## free-standing (110)-cut membrane of rutile-structured TiO2 (P42/mnm) comprising 4 cationic layers, in-plane lattice relaxed, with areas as cut, bare
r2SCAN+rVV10 results
remark: this method missed its lab check
Δd_1,2/d_bulk (cation layers counted from the surface, average of both surfaces): 0.6 %
Δd_2,3/d_bulk (cation layers counted from the surface, average of both surfaces): 4.1 %

## In-Ga-Zn oxide (amorphous, 4:2:3 metal atomic ratio), O atom (bonded to 1 In and 2 Zn; to 1 In and 3 Zn without the defect; 2.95 Å from the defect) at an O vacancy holding two H (charge +2; as one H on metal and a hydroxyl; the missing O was bonded to 3 In and 1 Zn; nearest metals In at 2.0 Å, Zn at 2.1 Å, In at 2.3 Å, In at 2.7 Å and Ga at 3.1 Å)
LAK on r2SCAN geometries results
remark: such values missed their lab check; a learned potential made the glass
¹⁷O quadrupole coupling constant (C_Q): 3.73 MHz

## clean tungsten (110) surface, HfCl4 adsorbed on a full inhibitor layer of C6H6 (bound by C6H6 → C6H5* + ½ H2; 2.7 per nm²), less one molecule per cell,, 1.48 nm² cell
r2SCAN+rVV10 results
remark: not checked against measurements
molecular ΔE_ads (negative for binding): -2.81 eV

## elemental silicon (Fd-3m), cleavage fracture on a (111) plane decorated with Be_Si substitutional defects, 1.95 Be per nm² or 1 per 4 primitive cells of the plane, neutral cell, cut between atomic planes 2.36 Å apart, with Be in the crystal before cleaving
r²SCAN results
net Bader charge of beryllium: 1.41 e
shortest beryllium-silicon distance: 2.185 angstrom
expansion perpendicular to the sheet: 0.00 angstrom

## bare amorphous InGaZnO4, N atom (bonded to 2 C and Hf, and to In of the surface) of intact adsorbed Hf(NMe2)4, coverage 0.86 per nm²
PBEsol ΔSCF on r2SCAN+rVV10 geometries results
remark: its lab check passed, but had no case like this; one small patch, and a learned potential made the glass; partly dissociated, with a bond stretched by over 18%
BE(N 1s) relative to E_vac of the surface prior to adsorption (single-line experimental calibration): 404.00 eV

## amorphous SiO2 with 4.1 OH/nm², GaCl3 adsorbed, 1.45 nm² cell, gas at 10 Pa
transition-state theory on r2SCAN+rVV10 results
remark: not checked against measurements; one patch of a glass that a learned potential made; the slab has a lower form
common logarithm of the fraction of sites occupied by the intact molecule at equilibrium at 250 °C, disregarding reactions: -0.4

## 180° domain wall of (010) orientation in ZrO2 in its polar orthorhombic Pca2_1 structure, with the tetragonal pattern reversed and the polar layers in register, which is locally Pbca, at -1% biaxial strain across the polar axis
PBEsol results
remark: not checked against measurements
domain wall energy: -34 mJ/m²
energy barrier for collective wall migration by one step (O remains in its cation tetrahedron): 399.4 mJ/m²
change in polarization across the wall, with oxygen staying in its cation tetrahedron: 115.4 μC cm⁻²

## surface step MoHF4* + H* → MoF4* + H2* on the (110) face of molybdenum
harmonic transition-state theory on RPBE//rev-vdW-DF2 results
remark: only an estimate, as no saddle converged
log10 of the forward reaction rate per site in s⁻¹ at unit coverages and 200 °C: -9.1
log10 of the forward reaction rate per site in s⁻¹ at unit coverages and 300 °C: -5.3
log10 of the forward reaction rate per site in s⁻¹ at unit coverages and 400 °C: -2.7
log10 k_b (s⁻¹ per site, unit coverages) at 300 °C: -0.9